{"compound": "NbPd2Pt", "space_group": "I-4m2", "method": "r2SCAN with the RPA's correction", "mean formation energy of a set of vacancies (RPA-corrected) [eV]": 2.05}
{"compound": "ZrNi2Si2", "space_group": "I4/mmm", "method": "r2SCAN with the RPA's correction", "mean formation energy of a set of vacancies (RPA-corrected) [eV]": 1.68}
{"compound": "PdIn", "space_group": "Pm-3m", "method": "r2SCAN with the RPA's correction", "mean formation energy of a set of vacancies (RPA-corrected) [eV]": 0.86}
{"compound": "MoIr", "space_group": "P4/mmm", "method": "r2SCAN with the RPA's correction", "mean formation energy of a set of vacancies (RPA-corrected) [eV]": 3.41}
{"compound": "ZrPt5Al", "space_group": "P4/mmm", "method": "r2SCAN with the RPA's correction", "mean formation energy of a set of vacancies (RPA-corrected) [eV]": 1.96}
{"compound": "Pd3Ga", "space_group": "P63/mmc", "method": "r2SCAN with the RPA's correction", "mean formation energy of a set of vacancies (RPA-corrected) [eV]": 1.08}
{"compound": "niggliite (PtSn)", "method": "r2SCAN with the RPA's correction", "mean formation energy of a set of vacancies (RPA-corrected) [eV]": 1.66}
{"compound": "BaAu5", "space_group": "P6/mmm", "method": "r2SCAN with the RPA's correction", "mean formation energy of a set of vacancies (RPA-corrected) [eV]": 0.78}
{"compound": "LaHf2Ir2", "space_group": "I4/mmm", "method": "r2SCAN with the RPA's correction", "mean formation energy of a set of vacancies (RPA-corrected) [eV]": 3.12}
{"compound": "D022 TaNi3", "method": "r2SCAN with the RPA's correction", "mean formation energy of a set of vacancies (RPA-corrected) [eV]": 1.80}
{"compound": "Na7Li", "space_group": "Fm-3m", "method": "r2SCAN with the RPA's correction", "mean formation energy of a set of vacancies (RPA-corrected) [eV]": 0.57}
{"compound": "ScPd2Zn", "space_group": "I4/mmm", "method": "r2SCAN with the RPA's correction", "mean formation energy of a set of vacancies (RPA-corrected) [eV]": 1.48}